Relaxed structures from a DFT study of interstitial H near the interface of HfO2/SiO2 on Si(110)

They can include metastable forms and reference structures, such as a clean host or a free molecule. Learned potentials proposed many of the starting structures, and made any amorphous part.

A periodic cell (H9Hf68O260Si244, net moment 1 μB), relaxed in HSE06:
581
Lattice="10.8885 11.549 0 -10.8885 11.549 0 -0.6497 0.8591 35.8661" pbc="T T T"
Si 2.415 5.858 0.163
Si -8.333 9.861 0.249
Si 2.556 9.861 0.25
Si 2.412 17.405 0.177
Si -2.861 6.001 0.282
Si 1.187 7.91 0.32
Si -4.167 7.977 0.258
Si 6.731 7.975 0.251
Si -2.972 10.036 0.334
Si 7.918 10.038 0.33
Si -2.855 17.545 0.287
Si 1.187 19.457 0.323
Si -4.11 15.509 0.352
Si 6.775 15.511 0.354
Si 1.125 3.94 0.501
Si -4.372 11.927 0.519
Si 6.511 11.927 0.519
Si -2.767 13.597 0.519
Si 8.116 13.596 0.516
Si -8.285 13.684 0.461
Si 2.599 13.686 0.473
Si 1.124 15.492 0.542
Si -9.641 11.776 0.556
Si 1.246 11.774 0.561
Si 3.948 5.967 2.062
Si 3.941 17.514 2.08
Si -5.571 7.91 2.179
Si 5.324 7.911 2.168
Si -6.988 9.8 2.219
Si 3.903 9.798 2.217
Si -1.542 5.983 2.267
Si -0.155 7.918 2.279
Si -1.545 9.853 2.26
Si -5.52 15.62 2.267
Si 5.364 15.619 2.272
Si -1.536 17.53 2.275
Si -0.154 19.468 2.283
Si -1.543 21.406 2.257
Si -0.107 0.173 2.445
Si -1.437 2.099 2.412
Si -0.185 4.058 2.395
Si -0.109 11.72 2.449
Si -5.693 11.754 2.39
Si 5.192 11.755 2.394
Si -1.433 13.648 2.417
Si -6.936 13.728 2.363
Si 3.947 13.728 2.376
Si -0.18 15.607 2.445
Si 2.613 5.992 4.082
Si 6.638 7.899 4.141
Si 2.606 17.54 4.107
Si 1.227 4.095 4.234
Si -2.871 6.001 4.2
Si -4.26 7.897 4.153
Si 1.208 7.891 4.195
Si -8.307 9.799 4.191
Si -2.88 9.809 4.198
Si 2.583 9.795 4.188
Si 8.012 9.815 4.194
Si -4.231 11.735 4.226
Si 6.654 11.737 4.228
Si -8.327 13.713 4.244
Si -2.89 13.671 4.25
Si 7.995 13.671 4.248
Si -4.211 15.624 4.216
Si 6.673 15.624 4.221
Si -2.865 17.549 4.204
Si 1.206 19.444 4.203
Si -9.62 11.742 4.291
Si 1.265 11.735 4.298
Si 2.556 13.709 4.262
Si 1.225 15.641 4.299
Si -0.144 0.206 6.143
Si -0.15 4.073 6.124
Si -1.516 5.992 6.122
Si 3.937 5.987 6.058
Si -5.599 7.896 6.086
Si -0.13 7.892 6.131
Si 5.302 7.9 6.07
Si -6.94 9.819 6.117
Si -1.506 9.806 6.122
Si 3.952 9.817 6.112
Si -5.59 11.749 6.127
Si -0.152 11.742 6.149
Si 5.293 11.753 6.132
Si -6.933 13.687 6.13
Si 3.947 13.689 6.148
Si -5.585 15.616 6.12
Si 5.297 15.616 6.126
Si -1.507 17.541 6.126
Si 3.927 17.532 6.086
Si -0.131 19.449 6.14
Si -1.498 21.374 6.117
Si -1.506 2.136 6.161
Si -1.501 13.681 6.163
Si -0.148 15.62 6.207
Si 1.233 4.055 8.011
Si -2.896 5.995 8.025
Si 2.602 5.974 8.019
Si -4.273 7.898 8.017
Si 1.247 7.907 8.039
Si 6.662 7.918 7.978
Si -2.886 9.802 8.037
Si 2.598 9.828 8.047
Si 8.011 9.833 8.028
Si -4.218 11.744 8.029
Si 1.24 11.747 8.018
Si -9.643 11.75 8.015
Si 6.648 11.763 8.044
Si -8.291 13.683 8.043
Si -4.224 15.606 8.042
Si -2.876 17.541 8.024
Si -8.289 9.828 8.056
Si -2.866 13.682 8.087
Si 2.584 13.686 8.063
Si 8.014 13.691 8.095
Si 1.223 15.605 8.129
Si 6.647 15.609 8.053
Si 2.59 17.52 8.056
Si 1.244 19.459 8.052
Si -0.161 4.085 9.88
Si -1.471 6.012 9.883
Si 4.004 5.981 9.936
Si -5.631 7.889 9.948
Si -0.123 7.922 9.946
Si 5.311 7.928 9.885
Si -5.572 11.733 9.934
Si -0.176 11.731 9.857
Si -1.458 17.552 9.892
Si -0.177 23.284 9.851
Si -1.472 2.126 10.006
Si -6.967 9.834 10.024
Si -1.522 9.818 9.957
Si 3.926 9.832 10.007
Si 5.275 11.762 9.952
Si -6.929 13.661 9.965
Si -1.468 13.675 10
Si 3.9 13.693 10.012
Si -5.552 15.582 9.981
Si 5.31 15.586 9.993
Si 3.919 17.49 10.025
Si -0.124 19.474 9.957
Si -1.522 21.373 9.953
Si -0.148 15.625 10.059
Si 1.338 4.153 11.614
Si 6.713 7.883 11.749
Si 1.133 11.737 11.744
Si -2.783 5.984 11.792
Si -4.175 7.869 11.777
Si -9.778 11.764 11.751
Si -4.204 11.765 11.829
Si 6.67 11.77 11.826
Si -8.445 13.699 11.764
Si 2.379 13.723 11.846
Si -4.017 15.572 11.791
Si 6.853 15.572 11.791
Si -2.791 17.552 11.777
Si 2.668 6.033 11.863
Si 1.252 7.873 11.857
Si -2.844 9.816 11.919
Si 2.527 9.846 11.946
Si 8.036 9.83 11.908
Si 1.242 19.436 11.877
Si -8.373 9.87 11.961
Si -2.768 13.605 11.962
Si 8.105 13.611 11.976
Si 2.545 17.503 11.983
Si 1.039 15.624 12.116
H 0.306 3.665 13.296
Si -5.5 15.644 13.519
Si 5.378 15.651 13.523
Si 5.382 7.992 13.647
Si -5.729 11.989 13.575
Si 5.152 11.965 13.581
Si -7.046 13.901 13.566
Si 3.85 13.886 13.594
Si -5.51 8.009 13.674
Si -6.792 9.933 13.733
Si 4.095 9.906 13.726
Si -0.13 11.69 13.689
Si -0.169 23.292 13.7
Si -1.636 5.984 13.83
Si 4.089 5.996 13.754
Si -0.064 7.741 13.777
Si -1.394 9.656 13.819
Si -1.607 17.542 13.782
Si 4.073 17.552 13.794
Si -0.098 19.347 13.778
Si -1.425 21.255 13.823
Si -1.659 13.437 14.095
Si -0.443 15.537 14.13
Si 9.089 13.389 14.181
Si -0.71 3.91 14.415
O 1.224 11.836 14.668
O -9.704 11.894 14.678
H -4.998 12.245 14.818
H 5.876 12.18 14.832
H -2.653 6.315 14.865
O 6.342 8.283 14.946
H -2.601 17.742 14.873
O -4.556 8.34 14.968
O -7.608 14.334 15.087
O 3.307 14.326 15.121
O 3.485 5.474 15.23
O 0.824 7.775 15.19
O -5.273 15.513 15.194
O 5.64 15.509 15.191
O 0.799 19.364 15.188
O -2.146 9.311 15.253
O 3.514 17.019 15.283
O -2.198 20.937 15.252
O -7.048 9.748 15.361
O 3.842 9.683 15.351
O 8.104 12.885 15.408
O -2.633 13.027 15.389
O 0.234 15.779 15.642
O 0.157 4.154 15.798
Si -6.809 15.588 15.814
Si 4.117 15.578 15.84
Si -3.618 9.23 15.926
Si 7.235 9.185 15.933
O -4.027 10.795 16.093
O 6.729 10.709 16.19
Si 1.246 11.508 16.237
Si -9.683 11.554 16.244
O 0.421 10.125 16.378
O 0.391 21.713 16.375
Si 0.913 8.597 16.567
Si -3.264 12.137 16.615
Si 0.891 20.187 16.564
Si 7.52 12.045 16.675
Si -7.477 9.933 16.884
Si 3.438 9.883 16.881
O 2.691 11.321 16.917
O -8.238 11.365 16.927
O -10.438 12.708 17.027
O 0.509 12.67 17.016
O 2.411 8.653 17.175
Si -0.148 16.04 17.179
O 2.39 20.247 17.166
Si -0.187 4.468 17.324
O 7.197 8.417 17.337
O -1.507 16.914 17.348
O -1.525 5.372 17.414
O -3.704 8.507 17.354
O -6.897 15.486 17.405
O 4.051 15.465 17.429
O -4.35 12.966 17.512
O -2.099 11.655 17.635
O 6.48 12.924 17.571
O -0.053 8.006 17.693
O 8.726 11.593 17.658
O -0.069 19.59 17.689
O -0.473 14.698 18.011
O 1.032 16.799 17.987
O 1.026 5.231 18.066
O -6.402 9.936 18.093
O 4.509 9.893 18.094
O -0.529 3.141 18.166
Si 0.448 1.901 18.436
Si 0.477 13.468 18.392
O -3.864 5.908 18.664
Si -2.257 17.287 18.706
O -3.847 17.413 18.652
Si -2.28 5.775 18.756
O -8.981 13.847 19.021
O 1.93 13.86 19.003
Si 6.498 13.344 19.142
Si -4.378 13.353 19.094
O -1.919 7.345 19.183
Hf -4.054 7.96 19.184
Si -0.415 8.008 19.245
O -1.917 18.861 19.162
Hf -4.047 19.467 19.179
Si -0.423 19.542 19.241
O -3.588 14.715 19.333
Hf -7.252 15.262 19.333
Hf 3.642 15.263 19.345
O 7.279 14.718 19.355
Hf -1.772 11.143 19.492
Hf 9.102 11.11 19.512
O -0.111 12.566 19.638
Si 1.23 17.081 19.591
O -0.11 0.96 19.66
Si 1.236 5.553 19.66
O -6.132 7.922 19.664
O 4.766 7.905 19.672
Si -6.68 9.498 19.651
Si 4.215 9.479 19.654
O -5.89 13.611 19.726
O 4.993 13.604 19.779
O 2.814 17.111 19.817
O 2.823 5.577 19.865
O -3.173 9.636 19.881
O 7.691 9.61 19.884
O 0.577 7 20.017
O -0.517 9.45 19.967
O -3.632 12.169 19.961
O 7.255 12.164 20.003
O 0.575 18.523 19.984
O -0.532 20.973 19.987
O -1.923 5 20.127
O -8.164 9.815 20.144
O 2.725 9.797 20.132
O -1.902 16.523 20.087
O 0.557 4.391 20.538
O 0.559 15.912 20.473
O -5.883 16.322 20.49
O 4.999 16.338 20.513
Hf -3.92 4.552 20.746
O -5.651 10.138 20.715
O 5.218 10.131 20.736
Hf -3.905 16.097 20.717
O -4.208 6.733 21.023
O -4.205 18.261 21.013
Hf -9.284 12.998 21.082
Hf 1.6 13.014 21.07
O -7.897 14.492 21.119
O 2.984 14.501 21.132
Hf 4.468 6.633 21.415
Hf 4.478 18.202 21.423
O -1.861 11.296 21.531
O 9.018 11.27 21.547
Hf -3.979 10.774 21.596
Hf 6.894 10.755 21.616
O -7.721 12.029 21.809
O 3.16 12.032 21.799
Hf -0.804 16.209 21.925
Hf -0.82 4.683 21.969
O 3.081 7.967 22.03
O -10.176 11.197 22.006
O 0.712 11.201 21.989
Hf -6.307 13.655 21.975
Hf 4.572 13.652 21.988
O 3.077 19.52 22.028
O -1.358 7.449 22.118
Hf 2.477 9.998 22.142
O -4.509 14.609 22.057
O 6.372 14.611 22.077
O -1.358 18.99 22.11
Hf -0.906 9.438 22.236
Hf -8.417 9.995 22.156
Hf -0.912 20.975 22.251
O -2.847 5.035 22.547
O -2.826 16.571 22.517
O -3.109 9.218 22.593
O -5.24 12.009 22.626
O 5.641 12.007 22.637
O -3.109 20.749 22.607
O -1.454 2.894 22.73
O -1.452 14.431 22.702
O 1.003 2.156 22.826
O 3.383 5.578 22.799
Hf -3.174 7.134 22.823
O 1.001 13.709 22.822
O 3.392 17.133 22.796
Hf -3.17 18.661 22.815
O 0.938 8.787 22.946
O 0.499 5.563 23.03
O 0.511 17.095 22.987
O 0.935 20.326 22.955
O -5.299 7.401 23.113
O 5.593 7.389 23.104
Hf -0.76 12.432 23.239
Hf 10.126 12.428 23.25
Hf 1.773 6.986 23.465
Hf 1.77 18.522 23.456
O -7.139 14.441 23.715
O 3.742 14.448 23.726
O -7.117 10.018 23.77
O 3.772 10.016 23.764
Hf -3.324 14.455 23.751
Hf 7.559 14.452 23.768
O -1.106 10.496 23.893
O -2.668 12.527 23.882
O 8.219 12.525 23.89
O -1.103 22.045 23.907
O -4.919 16.228 24.454
O 5.963 16.227 24.472
Hf -6.883 16.388 24.532
Hf 4 16.395 24.538
Hf -6.024 8.492 24.633
Hf 4.872 8.487 24.621
O -4.62 10.123 24.635
O 6.268 10.123 24.635
Hf -5.932 11.678 24.576
Hf 4.948 11.673 24.583
Hf -8.986 13.847 24.738
Hf 1.896 13.853 24.738
O -2.57 6.721 24.763
O 3.326 7.109 24.841
O -4.845 13.417 24.806
O 6.04 13.412 24.819
O -2.563 18.246 24.752
O 3.322 18.658 24.838
O -10.697 12.705 25.014
O 0.185 12.706 25.01
O 2.085 4.277 25.27
O -7.766 12.329 25.258
O 3.113 12.332 25.256
O 2.079 15.832 25.273
O 0.686 6.815 25.377
Hf -2.625 10.537 25.412
Hf 8.261 10.535 25.419
O 0.682 18.349 25.361
O -2.947 15.063 25.649
O -2.953 3.517 25.663
Hf -3.752 5.445 26.027
O -5.036 7.085 26.009
O -1.215 9.199 25.992
Hf -3.751 16.987 26.018
O -5.03 18.632 26
O -1.238 20.727 25.991
Hf -1.1 7.327 26.125
Hf -1.102 18.859 26.118
O -2.003 12.023 26.472
O 8.902 12.016 26.474
O -6.395 9.229 26.603
O 4.492 9.223 26.593
O -5.65 11.802 26.636
O 5.219 11.802 26.641
O 3.893 5.409 26.654
Hf -4.449 13.886 26.749
O 3.885 16.964 26.662
Hf 1.752 5.675 26.806
Hf 6.427 13.896 26.757
Hf 1.745 17.23 26.811
O -9.29 13.604 26.888
O 1.59 13.607 26.887
Hf -0.108 12.077 27.05
O -3.536 9.862 27.084
O 7.344 9.88 27.096
Hf -10.987 12.077 27.055
O -6.482 14.11 27.21
O 4.399 14.115 27.218
O -2.311 6.133 27.334
O -2.315 17.678 27.332
O -9.156 10.836 27.377
O 1.727 10.84 27.373
Hf -7.643 12.352 27.414
Hf 3.235 12.355 27.415
O -4.657 15.813 27.416
O 6.224 15.823 27.428
Hf -6.439 7.339 27.471
Hf 4.45 7.335 27.46
O 0.143 4.683 27.577
O 2.436 7.538 27.613
O 0.136 16.227 27.575
O 2.437 19.095 27.61
Hf -5.185 10.21 27.921
Hf 5.687 10.211 27.919
O -0.141 7.43 27.991
O -0.131 18.965 27.981
Hf 1.115 9.044 28.27
Hf 1.114 20.59 28.274
Hf -6.49 15.735 28.428
Hf 4.387 15.742 28.434
O -0.424 1.768 28.485
O 2.459 4.558 28.476
O -0.498 10.462 28.482
O 6.833 13.142 28.506
O -4.059 13.156 28.512
O -0.432 13.314 28.481
O 2.448 16.112 28.48
O -0.496 22.009 28.484
Hf 1.037 3.053 28.705
Hf 1.029 14.601 28.703
O -5.552 8.507 28.942
O 5.325 8.505 28.936
Hf -1.12 5.684 28.988
O -6.606 11.44 29.017
O 4.271 11.44 29.019
Hf -1.125 17.228 28.985
O -5.983 17.613 29.029
O 4.891 17.618 29.042
O -8.256 13.388 29.268
O 2.625 13.392 29.268
O -2.634 4.632 29.737
O -2.831 11.292 29.693
O 8.066 11.292 29.709
O -2.635 16.175 29.738
Si -1.361 10.651 29.85
Si -1.352 22.204 29.857
Si -3.573 12.702 29.971
Si 7.316 12.7 29.971
O 0.191 4.35 30.136
O 1.754 8.974 30.07
O 0.188 15.896 30.137
O 1.751 20.512 30.074
O -6.2 14.847 30.322
O 4.681 14.851 30.326
O -1.635 9.183 30.362
O -1.612 20.737 30.38
Hf -5.529 7.233 30.644
Hf 5.362 7.231 30.634
Hf -6.783 12.693 30.591
Hf 4.101 12.696 30.591
O -2.555 13.746 30.632
O 8.329 13.752 30.628
O -1.164 18.296 30.649
O -1.162 6.748 30.656
O -0.446 11.496 30.871
O -4.859 12.457 30.906
O 6.025 12.459 30.901
O -0.43 23.054 30.869
O -3.666 7.584 31.03
O -3.664 19.146 31.015
Si -2.716 3.749 31.076
Si -2.714 15.293 31.078
Si -2.103 7.917 31.216
Si -2.101 19.466 31.216
O -6.894 8.405 31.391
O 3.997 8.401 31.383
Si 2.404 8.496 31.489
Si 2.401 20.042 31.496
O 0.441 2.33 31.645
O 0.436 13.872 31.642
Si 0.054 3.909 31.706
Si 0.055 15.453 31.707
Si -5.688 15.6 31.717
Si 5.196 15.602 31.722
O -6.04 17.148 31.704
O 4.843 17.15 31.713
O 1.799 7.051 31.894
O -4.094 15.453 31.889
O 6.792 15.456 31.887
O 1.803 18.596 31.908
O -1.496 4.084 32.112
O -7.585 11.777 32.126
O 3.301 11.781 32.127
Si -11.089 12.46 32.132
Si -0.207 12.454 32.13
O -1.495 15.632 32.114
O 1.106 4.675 32.658
O 1.999 9.519 32.658
O 1.109 16.215 32.66
O 1.991 21.069 32.659
O -1.907 8.335 32.766
O -6.453 14.661 32.818
O 4.431 14.663 32.823
O -1.912 19.867 32.771
O -1.591 12.663 32.932
O 9.301 12.665 32.929
Si -8.597 11.03 33.139
Si 2.29 11.03 33.138
O -10.009 11.802 33.118
O 0.875 11.795 33.112
Si 1.297 6.212 33.167
Si 1.299 17.75 33.177
O -0.167 6.642 33.663
O -0.167 18.178 33.668
Si -1.301 7.686 34.089
Si -1.3 19.223 34.093
Si -6.514 14.612 34.446
O 2.287 6.429 34.453
Si -1.911 12.701 34.506
Si 8.976 12.705 34.502
Si 4.367 14.614 34.451
O 2.283 17.964 34.468
O -8.129 10.931 34.699
O 2.757 10.934 34.698
O -2.452 6.885 34.891
H -5.718 8.809 34.934
H 5.186 8.801 34.922
O -2.698 11.334 34.896
O 8.189 11.338 34.891
O -2.725 14.042 34.926
O 8.158 14.044 34.922
O -8.055 14.615 34.925
O 2.827 14.622 34.935
O -2.446 18.422 34.898
O -0.624 8.836 35.003
O -5.829 13.246 34.997
O 5.05 13.246 35
O -5.753 15.959 34.951
O 5.13 15.961 34.955
O -0.622 20.377 35.003
O -0.499 1.256 35.235
H -0.442 4.617 35.211
O -0.496 12.799 35.236
H -0.469 16.176 35.271
